When orthorhombic GePt₂Sc (No. 63) is calculated with r2SCAN, the Ge 4p orbital occupancy per atom is 3.0 and the centre of gravity of the occupied Ge 4p states with respect to the Fermi energy is -4.59 eV.